{"formula": "hexagonal Gd-Pd-Cd compound GdPdCd", "sg": "P6̄2m, no. 189", "case": "Y atom occupying a Gd lattice site (Y_Gd), dopant: Y, 11.1%", "xc": "DFT (PBEsol)", "unit-cell parameter a [Å]": 7.531, "c-axis length [Å]": 3.891, "doped-site bond distance d_avg, averaged over the 11 nearest neighbours [Å]": 3.149, "relative change in volume per atom [%]": -0.110}
{"formula": "tetragonal Ti-Ta-Nb-Co compound TiTaNb₂Co₈", "sg": "P4̄m2, no. 115", "case": "Pb atom occupying a Nb lattice site (Pb_Nb), 1/4 substitution", "xc": "DFT (PBEsol)", "unit-cell parameter a [Å]": 4.707, "c-axis length [Å]": 6.662, "doped-site bond distance d_avg, averaged over the 16 nearest neighbours [Å]": 2.848, "relative change in volume per atom [%]": 1.598}
{"formula": "Y3Zr2N4", "sg": "P-3m1", "case": "Nb substituting for Zr, 1 in 8", "xc": "DFT (r2SCAN)", "unit-cell parameter a [Å]": 3.352, "c-axis length [Å]": 14.00, "doped-site bond distance d_avg, averaged over the 6 nearest neighbours [Å]": 2.298, "relative change in volume per atom [%]": -0.698}
{"formula": "tetragonal yttrium bismuth oxide (Y₂BiO₂)", "sg": "I4/mmm, no. 139", "xc": "DFT (r2SCAN)", "unit-cell parameter a [Å]": 3.868, "c-axis length [Å]": 13.49, "lab value": "a = 3.873, c = 13.264 Å (ThCr2Si2 type, polycrystal, nominal O content x = 1.6, excess interstitial O, powder XRD Rietveld)"}
{"formula": "trigonal magnesium cadmium mercury sulfide (Mg₃Cd₂HgS₆)", "sg": "P3m1, no. 156", "case": "Li atom occupying a Hg lattice site (Li_Hg), 1/4 substitution", "xc": "DFT (r2SCAN)", "unit-cell parameter a [Å]": 4.076, "c-axis length [Å]": 19.90, "doped-site bond distance d_avg, averaged over the 4 nearest neighbours [Å]": 2.425, "relative change in volume per atom [%]": -1.191}
{"formula": "orthorhombic In₄GaAsSb₄", "sg": "Imm2, no. 44", "xc": "DFT (r2SCAN)", "unit-cell parameter a [Å]": 4.516, "b [Å]": 4.516, "c-axis length [Å]": 31.91}
{"formula": "trigonal Mg₃Zn₅S₅Te₃", "sg": "P3m1, no. 156", "xc": "DFT (r2SCAN)", "unit-cell parameter a [Å]": 4.082, "c-axis length [Å]": 26.77}
{"formula": "cubic iron silicide (Fe₁₁Si₅)", "sg": "Pm3̄m, no. 221", "case": "Ir atom occupying a Si lattice site (Ir_Si) (site 3 of 3), 1/10 substitution", "xc": "DFT (PBEsol)", "unit-cell parameter a [Å]": 5.531, "doped-site bond distance d_avg, averaged over the 8 nearest neighbours [Å]": 2.467, "relative change in volume per atom [%]": 1.585}
{"formula": "La3Au3Bi4", "sg": "I-43d", "case": "Se substituting for Bi, 1 in 16", "xc": "DFT (r2SCAN)", "unit-cell parameter a [Å]": 10.39, "doped-site bond distance d_avg, averaged over the 3 nearest neighbours [Å]": 2.951, "relative change in volume per atom [%]": -0.254}
{"formula": "RbSnBi", "sg": "P63mc", "case": "Ca substituting for Rb, 1 in 8", "xc": "DFT (r2SCAN)", "unit-cell parameter a [Å]": 4.596, "c-axis length [Å]": 13.20, "doped-site bond distance d_avg, averaged over the 7 nearest neighbours [Å]": 3.562, "relative change in volume per atom [%]": -2.381}
{"formula": "Ca3SbBr3", "sg": "Pm-3m", "case": "Si substituting for Sb, 1 in 4", "xc": "DFT (r2SCAN)", "unit-cell parameter a [Å]": 6.067, "doped-site bond distance d_avg, averaged over the 6 nearest neighbours [Å]": 2.958, "relative change in volume per atom [%]": -1.693}
{"formula": "tetragonal Mg-Ti-Pd compound MgTi₂Pd₉", "sg": "P4/mmm, no. 123", "xc": "DFT (r2SCAN)", "unit-cell parameter a [Å]": 3.907, "c-axis length [Å]": 11.73}
{"formula": "tetragonal cesium silver titanium sulfide (Cs₂Ag₂TiS₄)", "sg": "P4₂/mcm, no. 132", "case": "Nb atom occupying a Ti lattice site (Nb_Ti), 1/4 substitution", "xc": "DFT (r2SCAN)", "unit-cell parameter a [Å]": 6.073, "c-axis length [Å]": 13.81, "doped-site bond distance d_avg, averaged over the 4 nearest neighbours [Å]": 2.369, "relative change in volume per atom [%]": 0.599}
{"formula": "Pb2GeBr6", "sg": "P-31m", "xc": "r²SCAN+rVV10", "unit-cell parameter a [Å]": 7.377, "c-axis length [Å]": 6.367, "ρ [g/cm3]": 5.349, "mean NN distance [Å]": 2.879, "mean nearest-neighbour (NN) distance of lead for a coordination number of 6 [Å]": 3.035}
{"formula": "monoclinic strontium molybdenum oxide (SrMoO₄)", "sg": "P2₁/c, no. 14", "case": "vanadium atom occupying a Mo lattice site, 1/4 substitution", "xc": "hybrid DFT (HSE06)", "unit-cell parameter a [Å]": 7.135, "b [Å]": 7.517, "c-axis length [Å]": 8.776, "doped-site bond distance d_avg, averaged over the 4 nearest neighbours [Å]": 1.712, "relative change in volume per atom [%]": -0.861}
{"formula": "rhombohedral CuHfNS", "sg": "R3̄m, no. 166", "case": "As atom occupying a S lattice site (As_S), 1/8 substitution", "xc": "DFT (r2SCAN)", "unit-cell parameter a [Å]": 3.635, "c-axis length [Å]": 29.69, "doped-site bond distance d_avg, averaged over the 4 nearest neighbours [Å]": 2.360, "relative change in volume per atom [%]": 1.068}